Simulation summary

Ba2O6PaY [Fm-3m, #225] by DFT (r2SCAN) (remark: or more) -> conduction-band effective mass 50.00 m_e